DFT results

When the (100) facet of X1-LSO is calculated with r²SCAN, the ionization potential is 6.1 eV.
We ran r²SCAN on the (100) surface of La2(CN2)3 [C2/m] and found that its ionization potential is 5.2 eV.
We ran r²SCAN+rVV10 on the (100) surface of rock-salt SrO [Fm-3m] and found that its ionization potential is 3.8 eV.
When the (010) surface of NaNdBr4 (sodium neodymium bromide) [P2/c, No. 13] is calculated with r²SCAN+rVV10 (remark: 4f levels left out), the ionization potential is 7.2 eV.
We ran r²SCAN on the (110) facet of pyrochlore yttrium dititanate and found that its ionization potential is 5.9 eV.
When the (010) facet of Mg$_{2}$CdS$_{3}$ [Fdd2, #43] is calculated with r²SCAN+rVV10, the ionization potential is 6.6 eV.
When the (011) facet of TlIn$_{2}$GaSe$_{4}$ [I222, #23] is calculated with r²SCAN+rVV10, the ionization potential is 4.5 eV.
We ran r²SCAN on the (010) facet of CsTlHg$_{2}$Se$_{4}$ [I222, #23] and found that its ionization potential is 5.9 eV.
When the (30-1) surface of YSc3S6 [P21/m] is calculated with r²SCAN+rVV10, the ionization potential is 6.4 eV.
We ran r²SCAN+U on the (121) facet of perovskite scandium chromite and found that its ionization potential is 5.6 eV.
We ran r²SCAN on the (211) surface of CaCu2O4 [I41/a] and found that its ionization potential is 5.6 eV.
When the (100) facet of As$_{2}$Se$_{2}$S [C2/m, #12] is calculated with r²SCAN+rVV10, the ionization potential is 5.4 eV.
We ran r²SCAN on the (101) surface of Sr2ZnIrO6 (strontium zinc iridium oxide) [I4/m, No. 87] and found that its ionization potential is 4.4 eV.
When the (102) facet of Zn$_{3}$MnS$_{4}$ [I$\bar{4}$2m, #121] is calculated with r²SCAN+U, the ionization potential is 6.2 eV.
When the (311) surface of CaGe(PO4)2 [C2/c] is calculated with r²SCAN, the ionization potential is 8.0 eV.
When the (010) facet of Rb$_{2}$Zn$_{3}$SiP$_{4}$ [C222, #21] is calculated with r²SCAN+rVV10, the ionization potential is 1.7 eV.
We ran r²SCAN+rVV10 on the (0001) facet of skippenite (Bi$_{2}$TeSe$_{2}$) and found that its ionization potential is 5.8 eV.
When the (10$\bar{1}$0) facet of LuAl$_{3}$C$_{3}$ [P6$_{3}$/mmc, #194] is calculated with r²SCAN, the ionization potential is 3.9 eV.
We ran r²SCAN on the (10$\bar{1}$) facet of Ca$_{2}$AlPN$_{4}$ [P2$_{1}$/m, #11] and found that its ionization potential is 3.0 eV.
We ran r²SCAN+rVV10 on the (11-20) surface of HgCd4Te5 [R3m] and found that its ionization potential is 5.4 eV.
We ran r²SCAN on the (110) facet of Sc$_{3}$In$_{5}$O$_{12}$ [Ia$\bar{3}$d, #230] and found that its ionization potential is 6.7 eV.
When the (100) facet of InSbSe$_{3}$ [P2$_{1}$/m, #11] is calculated with r²SCAN+rVV10, the ionization potential is 5.4 eV.
When the (21$\bar{3}$1) facet of manganese orthotellurate (Mn$_{3}$TeO$_{6}$) [R$\bar{3}$, #148] is calculated with r²SCAN, the ionization potential is 4.8 eV.
We ran r²SCAN on the (01$\bar{1}$1) facet of Sr$_{2}$(CN$_{2}$)F$_{2}$ [P$\bar{3}$m1, #164] and found that its ionization potential is 4.8 eV.